Simulation summary

Ca2Au3Si in Pmm2, lattice parameters set to Sr2Au3Si values / vdW-DF-cx / calculated band gap: 0.00 eV
SnSe2 in R-3m / HSE06+D3(BJ) / calculated band gap: 0.73 eV [observed: SnSe2 (CdI2 type, P-3m1): band gap 1.03 eV (single crystal, 77 K, indirect, forbidden transitions, phonon energy ignored, optical absorption edge)]